[transition-state theory on r²SCAN+rVV10] borosilicate glass (BSG) with 4 B atoms per 15 Si atoms (Si30B8O72 cell), one H2O molecule, at one cell's bottleneck, in a ring of 6 Si, 4 B and 10 O atoms, centred 1.55 Å from the nearest atom of the undisturbed glass, closest contact H to O 1.86 Å (remark: not checked against measurements; the glass is a bond-switching model; may hold only below about 10^5 Pa; a lower path may be missing; uncertain by an order of magnitude or more; a real film may be far more permeable): log10 of the permeability in mol/(m s Pa) (that cell's, dilute gas, 25 °C) = -17.9
[transition-state theory on r²SCAN on r²SCAN+rVV10 geometries] vitreous LaAlO3, one Kr atom (remark: not checked against measurements; a learned potential made the glass; uncertain by an order of magnitude or more; a real film may be far more permeable; in some cells a lower path may be missing, or what the saddle joins is unconfirmed, or the barrier is only a lower bound for its path): log10 of the permeability in mol/(m s Pa) (dilute gas, 25 °C, median over 5 cells) = -96.7, log10 of the permeability in mol/(m s Pa) (dilute gas, 200 °C, median over 5 cells) = -66.4, log10 of the permeability in mol/(m s Pa) (dilute gas, 400 °C, median over 5 cells) = -51.0
[transition-state theory on r²SCAN+rVV10] vitreous MgAl2O4, one Ne atom, at one cell's bottleneck, in a ring of 2 Al, 2 Mg and 4 O atoms, centred 1.2 Å from the nearest atom of the undisturbed glass, closest contact Ne to Mg 1.93 Å (remark: not checked against measurements; a learned potential made the glass; bonds of the glass change; uncertain by an order of magnitude or more; a real film may be far more permeable): log10 of the permeability in mol/(m s Pa) (that cell's, dilute gas, 25 °C) = -55.0, log10 of the permeability in mol/(m s Pa) (that cell's, dilute gas, 200 °C) = -39.9, log10 of the permeability in mol/(m s Pa) (that cell's, dilute gas, 400 °C) = -32.3
[transition-state theory on r²SCAN+rVV10] vitreous TiSi2O6, one He atom, at one cell's bottleneck, in a ring of 2 Ti, 4 Si and 6 O atoms, centred 2 Å from the nearest atom of the undisturbed glass, closest contact He to O 2.32 Å (remark: not checked against measurements; a learned potential made the glass; uncertain by an order of magnitude or more; a real film may be far more permeable): log10 of the permeability in mol/(m s Pa) (that cell's, dilute gas, 25 °C) = -17.8, log10 of the permeability in mol/(m s Pa) (that cell's, dilute gas, 200 °C) = -16.1, log10 of the permeability in mol/(m s Pa) (that cell's, dilute gas, 400 °C) = -15.1, log10 of the permeability in mol/(m s Pa) (that cell's, dilute gas, 900 °C) = -14.2
[transition-state theory on rev-vdW-DF2 on r²SCAN+rVV10 geometries] vitreous GeS2, one NH3 molecule (remark: not checked against measurements; a learned potential made the glass; may hold only below about 10^-7 Pa; uncertain by an order of magnitude or more; a real film may be far more permeable; in some cells one of the path's saddles is unconfirmed, so the barrier may be too low, or a lower path may be missing, or the barrier is only a lower bound for its path, or the top is approximate, as no saddle converged): log10 of the permeability in mol/(m s Pa) (dilute gas, 25 °C, median over 5 cells) = -15.6
[transition-state theory on r²SCAN+rVV10] vitreous WO3, one Ar atom, at one cell's bottleneck, centred 3.4 Å from the nearest atom of the undisturbed glass, closest contact Ar to O 3.40 Å (remark: not checked against measurements; a learned potential made the glass; its cells are open ones, with large voids; may hold only below about 10^5 Pa; one of the path's saddles is unconfirmed, so the barrier may be too low; uncertain by an order of magnitude or more; a real film may be far more permeable): log10 of the permeability in mol/(m s Pa) (that cell's, dilute gas, 25 °C) = -11.0
[transition-state theory on PBE0-D3(BJ) on r²SCAN+rVV10 geometries] vitreous GeSe2, one Xe atom (remark: not checked against measurements; a learned potential made the glass; uncertain by an order of magnitude or more; a real film may be far more permeable; in some cells what the saddle joins is unconfirmed, or counted from a lower form of the glass, or the top is approximate, as no saddle converged): log10 of the permeability in mol/(m s Pa) (dilute gas, 25 °C, median over 5 cells) = -32.4, log10 of the permeability in mol/(m s Pa) (dilute gas, 200 °C, median over 5 cells) = -25.7, log10 of the permeability in mol/(m s Pa) (dilute gas, 400 °C, median over 5 cells) = -22.2
[transition-state theory on r²SCAN+rVV10] vitreous Y2Si2O7, one He atom, at one cell's bottleneck, in a ring of 3 Y and 3 O atoms, centred 1.88 Å from the nearest atom of the undisturbed glass, closest contact He to O 2.09 Å (remark: not checked against measurements; a learned potential made the glass; bonds of the glass change; uncertain by an order of magnitude or more; a real film may be far more permeable): log10 of the permeability in mol/(m s Pa) (that cell's, dilute gas, 25 °C) = -34.9, log10 of the permeability in mol/(m s Pa) (that cell's, dilute gas, 200 °C) = -27.0, log10 of the permeability in mol/(m s Pa) (that cell's, dilute gas, 400 °C) = -23.0, log10 of the permeability in mol/(m s Pa) (that cell's, dilute gas, 900 °C) = -19.0
[transition-state theory on r²SCAN+rVV10] vitreous SnO2, one He atom (remark: not checked against measurements; a learned potential made the glass; uncertain by an order of magnitude or more; a real film may be far more permeable): log10 of the permeability in mol/(m s Pa) (dilute gas, 25 °C, median over 5 cells) = -42.3, log10 of the permeability in mol/(m s Pa) (dilute gas, 200 °C, median over 5 cells) = -31.5, log10 of the permeability in mol/(m s Pa) (dilute gas, 400 °C, median over 5 cells) = -26.1
[transition-state theory on r²SCAN+rVV10] vitreous Zr2Al2O7, one N2 molecule (remark: not checked against measurements; a learned potential made the glass; for the intact gas, which may also react with the glass; uncertain by an order of magnitude or more; a real film may be far more permeable; in some cells the gas is partly an ion, which semilocal DFT favours, or one of the path's saddles is unconfirmed, so the barrier may be too low, or a lower path may be missing, or the barrier is only a lower bound for its path): log10 of the permeability in mol/(m s Pa) (dilute gas, 25 °C, median over 5 cells) = -100.9, log10 of the permeability in mol/(m s Pa) (dilute gas, 200 °C, median over 5 cells) = -69.4, log10 of the permeability in mol/(m s Pa) (dilute gas, 400 °C, median over 5 cells) = -53.5
[transition-state theory on r²SCAN on r²SCAN+rVV10 geometries] amorphous SiO2 containing one OH for every six silicon atoms (simulated as Si36O75H6), one NO molecule (remark: not checked against measurements; the glass is a bond-switching model; the search can miss sites where the gas takes an electron or reacts; uncertain by an order of magnitude or more; a real film may be far more permeable; in some cells the top is approximate, as no saddle converged, or what the saddle joins is unconfirmed): log10 of the permeability in mol/(m s Pa) (dilute gas, 25 °C, median over 5 cells) = -28.5, log10 of the permeability in mol/(m s Pa) (dilute gas, 200 °C, median over 5 cells) = -23.6, log10 of the permeability in mol/(m s Pa) (dilute gas, 400 °C, median over 5 cells) = -21.0
[transition-state theory on r²SCAN+rVV10] vitreous ZrSiO4, one Ne atom (remark: not checked against measurements; a learned potential made the glass; uncertain by an order of magnitude or more; a real film may be far more permeable): log10 of the permeability in mol/(m s Pa) (dilute gas, 25 °C, median over 5 cells) = -34.2, log10 of the permeability in mol/(m s Pa) (dilute gas, 200 °C, median over 5 cells) = -26.6, log10 of the permeability in mol/(m s Pa) (dilute gas, 400 °C, median over 5 cells) = -22.8, log10 of the permeability in mol/(m s Pa) (dilute gas, 900 °C, median over 5 cells) = -18.9
[transition-state theory on r²SCAN+rVV10] organosilicate glass (SiCOH) with one methyl group to three Si (modelled as Si30C10O55H30), one NH3 molecule, at one cell's bottleneck, centred 1.11 Å from the nearest atom of the undisturbed glass, closest contact H to H 2.08 Å (remark: not checked against measurements; the glass is a bond-switching model; may hold only below about 10^5 Pa; a lower path may be missing; the top is approximate, as no saddle converged; uncertain by an order of magnitude or more; a real film may be far more permeable): log10 of the permeability in mol/(m s Pa) (that cell's, dilute gas, 25 °C) = -19.9
[transition-state theory on r²SCAN+rVV10] vitreous Nb2O5, one H2O molecule, at one cell's bottleneck, centred 1.68 Å from the nearest atom of the undisturbed glass, closest contact H to O 1.69 Å (remark: not checked against measurements; a learned potential made the glass; bonds of the glass change; for the intact gas, which may also react with the glass; what the saddle joins is unconfirmed; the barrier is only a lower bound for its path; one of the path's saddles is unconfirmed, so the barrier may be too low; a lower path may be missing; uncertain by an order of magnitude or more; a real film may be far more permeable): log10 of the permeability in mol/(m s Pa) (that cell's, dilute gas, 200 °C) = -23.7, log10 of the permeability in mol/(m s Pa) (that cell's, dilute gas, 400 °C) = -21.4
[transition-state theory on r²SCAN+rVV10] amorphous Na2Si2O5, one H2O molecule, at one cell's bottleneck, in a ring of 4 Na, 2 Si and 6 O atoms, centred 1.94 Å from the nearest atom of the undisturbed glass, closest contact H to O 1.48 Å (remark: not checked against measurements; a learned potential made the glass; bonds of the glass change; for the intact gas, which may also react with the glass; one of the path's saddles is unconfirmed, so the barrier may be too low; a lower path may be missing; uncertain by an order of magnitude or more; a real film may be far more permeable): log10 of the permeability in mol/(m s Pa) (that cell's, dilute gas, 200 °C) = -18.5, log10 of the permeability in mol/(m s Pa) (that cell's, dilute gas, 400 °C) = -17.7